Compound & System & Functional & Remark & Result \\
\hline
N-doped CdTe (F-43m, 4.5×10²⁰ cm⁻³, 3.12% of Te sites substituted) & non-SOC calculation, ordered array of charge-neutral dopants, undoped r2SCAN+rVV10 cell parameters & TASK on r²SCAN geometries & not checked against measurements & dopant scattering potential for holes (rms matrix element times cell volume, between states 0.48 Å⁻¹ apart and 0.18 eV from the band edge) 55 eV Å³ \\
Ge-doped AlAs (F-43m, 6.8×10²⁰ cm⁻³, 3.12% of As sites substituted) & periodic dopants in charge state q = 0, undoped lattice parameters from r2SCAN, w/o SOC & TASK on r²SCAN geometries & not checked against measurements & dopant scattering potential for holes (rms matrix element times cell volume, between states 0.55 Å⁻¹ apart and 0.17 eV from the band edge) 130 eV Å³ \\
2H-MoS$_{2}$:As (P63/mmc, [As] = 5.8×10²⁰ cm⁻³, 1.56% of S sites) & bulk layered structure, periodically repeated neutral impurities, r2SCAN+rVV10 lattice of the pure host, spin-orbit coupling not included & HSE06 on r²SCAN+rVV10 geometries & not checked against measurements & dopant scattering potential for holes (rms matrix element times cell volume, between states 0.57 Å⁻¹ apart and 0.48 eV from the band edge) 82 eV Å³ \\
Cd-doped InSb (F-43m, 4.5×10²⁰ cm⁻³, 3.12% of In sites substituted) & non-SOC calculation, ordered array of charge-neutral dopants, undoped r2SCAN+rVV10 cell parameters & HSE06 on r²SCAN geometries & not checked against measurements & dopant scattering potential for holes (rms matrix element times cell volume, between states 0.48 Å⁻¹ apart and 0.25 eV from the band edge) 50 eV Å³ \\
Li-doped ZnSe (F-43m, 3.4×10²⁰ cm⁻³, 1.56% of Zn sites substituted) & periodic dopants in charge state q = 0, undoped lattice parameters from r2SCAN, w/o SOC & DFT (r2SCAN) & not checked against measurements & dopant scattering potential for holes (rms matrix element times cell volume, between states 0.48 Å⁻¹ apart and 0.13 eV from the band edge) 25 eV Å³ \\
P63mc 4H-SiC with 2.78% Mg occupancy of the C sublattice (1.3×10²¹ cm⁻³) & periodic array of neutral dopants, site beside 4 Si (quasi-cubic), at the undoped r2SCAN lattice, site symmetry 1, no spin-orbit coupling & TASK on r²SCAN geometries & not checked against measurements; another form is close in energy, and other methods may prefer it & dopant scattering potential for holes (rms matrix element times cell volume, between states 0.79 Å⁻¹ apart and 0.27 eV from the band edge) 94 eV Å³ \\
N-doped ZnTe (F-43m, 2.8×10²⁰ cm⁻³, 1.56% of Te sites substituted) & non-SOC calculation, ordered array of charge-neutral dopants, undoped r2SCAN+rVV10 cell parameters & DFT (r2SCAN) & not checked against measurements & dopant scattering potential for holes (rms matrix element times cell volume, between states 0.45 Å⁻¹ apart and 0.14 eV from the band edge) 7 eV Å³ \\
Sn-doped InAs (F-43m, 5.6×10²⁰ cm⁻³, 3.12% of As sites substituted) & non-SOC calculation, ordered array of charge-neutral dopants, undoped r2SCAN+rVV10 cell parameters & HSE06 on r²SCAN geometries & not checked against measurements & dopant scattering potential for holes (rms matrix element times cell volume, between states 0.52 Å⁻¹ apart and 0.24 eV from the band edge) 170 eV Å³ \\
BP (F-43m) with Si on 6.25% of the P sites (2.7×10²¹ cm⁻³) & periodic array of neutral dopants, at the undoped r2SCAN lattice, no spin-orbit coupling & HSE06 on r²SCAN geometries & not checked against measurements & dopant scattering potential for holes (rms matrix element times cell volume, between states 0.98 Å⁻¹ apart and 0.48 eV from the band edge) 89 eV Å³ \\
heavily doped Ge (Fd-3m) with Zn substituting for 0.781% of the host atoms (3.4×10²⁰ cm⁻³) & neutral dopants in a periodic supercell, undoped r2SCAN lattice parameters, without SOC, CBM taken at L & DFT (r2SCAN) & not checked against measurements & dopant scattering potential for holes (rms matrix element times cell volume, between states 0.48 Å⁻¹ apart and 0.28 eV from the band edge) 110 eV Å³ \\